Simulation summary

At the r2SCAN level, the point defect Sr$_{La}$ (next to 8 Ag and 6 La) in La$_5$Ag$_3$ (P4/mmm, No. 123) (1/20 substitution) shows a density of states within about 0.4 eV of the Fermi level of 1.096 states/eV per atom.
At the BLYP level, K$_2$AgCoH$_6$ (11$\bar{2}$0) (P$\bar{3}$m1, No. 164) (8.4 Å slab) shows an electron affinity of 2.2 eV.
At the LDA level, the point defect Mg$_{Ga}$ (site 3 of 5) in In$_2$Ga$_5$P$_3$Sb$_4$ (P1, No. 1) (1/15 substitution) (remark: doubtful: it includes the strain energy of another functional's geometry) shows a substitution energy of 0.4 eV.
At the PBEsol level, the (001) facet of InSeO3F (#2) (6.5 Å slab) shows a surface energy of 0.3 J/m².
At the r2SCAN level, a slab model of the (100) surface of VZnGa$_2$ (about 9 Å thick, with niobium in place of the outermost vanadium) (remark: doubtful) shows a work function of 4.5 eV.
At the r2SCAN level, the neutral point defect Sn$_{i}$ in MgRu$_2$Sn$_2$ (P4/mbm, No. 127) (30-site supercell) shows a density of states within about 0.4 eV of the Fermi level of 0.421 states/eV per atom.
According to r2SCAN+rVV10, a two-dimensional crystal of α-ruthenium triiodide (R$\bar{3}$, No. 148) (layer count 2) has a work function of 5.6 eV.
According to LDA, the (10-10) surface of Mg3Y3Cu2Ga (P-62m) (19.3 Å film) has a work function of 3.4 eV.